Q: What does vdW-DF-cx give for an As_O center (site 1 of 3) in tungsten iridium oxide (WIr₃O₈) (Cmmm) (sublattice concentration 1/16)?
A: The density of states within about 0.4 eV of the Fermi level is 0.402 states/eV per atom.